DFT results

Calculations on the reaction Rh(C2H4)2(acac)(g) + 47/2 H2O2(g) → Rh(s) + 9 CO2(g) + 31 H2O(g) (acac: acetylacetonate) with CCSD(T) with measured sublimation enthalpies yield a reaction enthalpy at 298 K of -78.98 eV. Calculations on the reaction NiCl2(g) + 15/4 SiH3Cl(g) → NiSi2(s) + 1/2 SiCl4(g) + 5/4 SiHCl3(g) + 5 H2(g) with ωB97M-V with measured sublimation enthalpies and rev-vdW-DF2's formation energy of the solid (remark: this method missed its lab check) yield a reaction enthalpy at 298 K of -4.39 eV. With ωB97M-V with measured sublimation enthalpies and rev-vdW-DF2's formation energy of the solid, we obtain for the reaction 2 RuH2(PF3)4(g) + 3 SiHCl3(g) + H2(g) → Ru2Si3(s) + 8 PF3(g) + 9 HCl(g) (remark: this method missed its lab check) a reaction enthalpy at 298 K of 7.68 eV. With ωB97M(2) with measured sublimation enthalpies, we obtain for the reaction WCl6(g) → W(s) + 3 Cl2(g) (remark: the same calculation in ωB97M-V missed its lab check) a reaction enthalpy at 298 K of 6.26 eV. With CCSD(T) with measured sublimation enthalpies and rev-vdW-DF2's formation energy of the solid, we obtain for the net deposition reaction Ru(CO)5 (g) + 6 Al(C2H5)3 (g) -> RuAl6 (s) + 9 C2H4 (g) + 9 C2H6 (g) + 5 CO (g) a reaction enthalpy at 298 K of 0.41 eV. Calculations on the reaction Ti(N(CH3)2)2Cl2(g) + 4 Al(CH3)2Cl(g) + 3/2 H2(g) → TiAl(s) + 3 Al(CH3)Cl2(g) + 2 CH3NCH2(g) + 5 CH4(g) with ωB97M(2) with measured sublimation enthalpies and rev-vdW-DF2's formation energy of the solid (remark: the same calculation in ωB97M-V missed its lab check) yield a reaction enthalpy at 298 K of -0.12 eV. With ωB97M(2) with measured sublimation enthalpies and rev-vdW-DF2's formation energy of the solid, we obtain for the overall reaction Mo(PF3)6(g) + 2 SiH2I2(g) = MoSi2(s) + 6 PF3(g) + 4 HI(g) (remark: the same calculation in ωB97M-V missed its lab check) a reaction enthalpy at 298 K of 3.83 eV. With CCSD(T) with measured sublimation enthalpies, we obtain for the reaction IrH(CO)4(g) + 4 O3(g) → Ir(s) + 4 CO2(g) + 1/2 H2(g) + 4 O2(g) a reaction enthalpy at 298 K of -15.91 eV. Calculations on the reaction Ni(CH2CHCH2)2(g) + 3 AlH(CH3)2(g) → NiAl3(s) + 6 C2H2(g) + 19/2 H2(g) with CCSD(T) with measured sublimation enthalpies and rev-vdW-DF2's formation energy of the solid yield a reaction enthalpy at 298 K of 10.75 eV. Calculations on the reaction Ir(C2H4)2Cp(g) + 2 Al(C2H5)3(g) → IrAl(s) + Al(C2H5)2Cp(g) + 5 C2H4(g) + C2H6(g) + H2(g) with CCSD(T) with measured sublimation enthalpies and rev-vdW-DF2's formation energy of the solid yield a reaction enthalpy at 298 K of -0.27 eV. With ωB97M-V with measured sublimation enthalpies and rev-vdW-DF2's formation energy of the solid, we obtain for the reaction Nb(N(CH3)2)5(g) + Si2H6(g) → NbSi2(s) + 5 CH3NCH2(g) + 11/2 H2(g) (remark: this method missed its lab check) a reaction enthalpy at 298 K of 2.92 eV. Calculations on the reaction 3 MoH2Cp2(g) + 1/2 Si2H6(g) → Mo3Si(s) + 6 CpH(g) + 3/2 H2(g) with ωB97M(2) with measured sublimation enthalpies and rev-vdW-DF2's formation energy of the solid (remark: the same calculation in ωB97M-V missed its lab check) yield a reaction enthalpy at 298 K of -0.70 eV. With ωB97M(2) with measured sublimation enthalpies and rev-vdW-DF2's formation energy of the solid, we obtain for the reaction Ta(CH3O)5(g) + Si2H6(g) → TaSi2(s) + 5 CO(g) + 21/2 H2(g) (remark: the same calculation in ωB97M-V missed its lab check) a reaction enthalpy at 298 K of 6.99 eV. Calculations on the reaction Mo(C6H6)2(g) + 3 NH3(g) → Mo(s) + 9/2 C2H4(g) + 3 HCN(g) with ωB97M-V with measured sublimation enthalpies (remark: this method missed its lab check) yield a reaction enthalpy at 298 K of 4.43 eV. Calculations on the overall reaction RuCl4(g) + 4 SiH(CH3)3(g) → Ru(s) + 4 SiCl(CH3)3(g) + 2 H2(g) with ωB97M-V with measured sublimation enthalpies (remark: this method missed its lab check) yield a reaction enthalpy at 298 K of -7.24 eV. With ωB97M-V with measured sublimation enthalpies and rev-vdW-DF2's formation energy of the solid, we obtain for the reaction 3 Ir(acac)(CO)2(g) + 5/3 Si3H8(g) → Ir3Si5(s) + 3 CH3C(O)CHCCH2(g) + 3/2 CO2(g) + 9/2 CO(g) + 20/3 H2(g) + 3/2 H2O(g) (acac: acetylacetonate) (remark: this method missed its lab check) a reaction enthalpy at 298 K of -0.13 eV. With CCSD(T) with measured sublimation enthalpies and rev-vdW-DF2's formation energy of the solid, we obtain for the reaction Rh(acac)(CO)2(g) + 2 Al(CH3)2Cl(g) → RhAl(s) + Al(CH3)Cl2(g) + CH3CCC(CH3)O(g) + C2H2(g) + 3 CO(g) + 4 H2(g) (acac: acetylacetonate) a reaction enthalpy at 298 K of 4.55 eV. Calculations on the reaction TiCl4(g) + Si2Cl6(g) + 5 H2(g) → TiSi2(s) + 10 HCl(g) with CCSD(T) with measured sublimation enthalpies and rev-vdW-DF2's formation energy of the solid yield a reaction enthalpy at 298 K of 6.56 eV. Calculations on the reaction 7 Al(CH3)3(g) + TiF4(g) → Al3Ti(s) + 4 AlF(g) + 21 CH3(g) with CCSD(T) with measured sublimation enthalpies and rev-vdW-DF2's formation energy of the solid yield a reaction enthalpy at 298 K of 39.34 eV. Calculations on the reaction 2 Ni(CH2CHCH2)2(g) + SiH3CH3(g) → Ni2Si(s) + 7/2 CH3CHCH2(g) + 1/2 CH2CCH2(g) + CH3(g) with CCSD(T) with measured sublimation enthalpies and rev-vdW-DF2's formation energy of the solid yield a reaction enthalpy at 298 K of -1.73 eV. With ωB97M-V with measured sublimation enthalpies and rev-vdW-DF2's formation energy of the solid, we obtain for the reaction Cu(hfac)2(g) + 2 [AlI3]2(g) + 4 H2(g) → CuAl2(s) + 2 Al(hfac)I2(g) + 8 HI(g) (hfac: hexafluoroacetylacetonate) (remark: this method missed its lab check) a reaction enthalpy at 298 K of 4.39 eV. With ωB97M-V with measured sublimation enthalpies and rev-vdW-DF2's formation energy of the solid, we obtain for the reaction RuCp2(g) + SiCl4(g) + 7 H2(g) → RuSi(s) + 5 C2H4(g) + 4 HCl(g) (remark: this method missed its lab check) a reaction enthalpy at 298 K of 1.85 eV. Calculations on the reaction 3 Rh(C2H4)2Cp(g) + 4 SiH3CH3(g) → Rh3Si4(s) + 3 CpH(g) + 8 C2H4(g) + 13/2 H2(g) with ωB97M-V with measured sublimation enthalpies and rev-vdW-DF2's formation energy of the solid (remark: this method missed its lab check) yield a reaction enthalpy at 298 K of -2.64 eV. Calculations on the reaction 7/2 [Al(N(CH3)2)3]2(g) + 3 [CuCl]3(g) → Cu9Al4(s) + 3 AlCl3(g) + 21 CH3NCH2(g) + 21/2 H2(g) with ωB97M(2) with measured sublimation enthalpies and rev-vdW-DF2's formation energy of the solid (remark: the same calculation in ωB97M-V missed its lab check) yield a reaction enthalpy at 298 K of 25.63 eV.